Calculated properties

Formula  System  Functional  Binding energy (positive if they attract) (Sn_Hf(0) + Ti_Hf(0) → Sn_Hf–Ti_Hf(0)) [eV]  Binding energy (positive if they attract) (Sn_Hf(0) + Ti_Hf(-1) → Sn_Hf–Ti_Hf(-1)) [eV]  Binding energy (positive if they attract) (Sn_Hf(-2) + Ti_Hf(-1) → Sn_Hf–Ti_Hf(-3)) [eV]
m-HfO2  defect pair of Ti incorporated on the Hf sublattice and Sn incorporated on the Hf sublattice  DFT (r2SCAN)  0.04  0.06  -0.15